With DFT (LDA), we obtain for Fe1 Lu3 Sb1 (space group P4/mmm) (on the lattice of La3FeSb) a calculated VBM–CBM gap of 0.0 eV.

With AM05, we obtain for Cu4 Rh1 (space group I4/m) a volume per atom of 12 Å³ per atom.

Calculations on Al5 Nb1 Rh4 (space group P4/mmm) with hybrid DFT (HSE06) yield a C33 of 290.3 GPa, a C44 of 128.2 GPa, a VRH Poisson's ratio of 0.269, a longitudinal sound speed in the polycrystalline material of 6.703 km/s, a transverse sound velocity v_t of the polycrystalline aggregate of 3.769 km/s and an elastic-constant Debye temperature T_D of 521.0 K.

Calculations on C3 Ge1 Si6 Sn2 (space group Fmm2) with SG4 yield a ΔH_f of 0.4 eV atom⁻¹.